Calculated properties

The (010) face of N3Sc2Y (Immm) (4.6 Å film) was studied in DFT-PBEsol, where its ionization potential (IP) equals 3.12 eV.

Within DFT-PBE, the (110) face of zinc-blende CdS (F-43m) (18.7 Å film) is found to have an ionization potential (IP) of 5.98 eV. Experiment gives CdS (phase not stated) an ionisation energy of 6.7 eV (single crystal, (110) face, 1x1 surface).

The (11-20) face of BiNaS2 (R-3m) (6.0 Å film) was studied in WC, where its ionization potential (IP) equals 4.49 eV.

Within DFT-PBE, the (010) surface of HfTiS4 (Pc) (12.4 Å film) is found to have an ionization potential (IP) of 6.19 eV.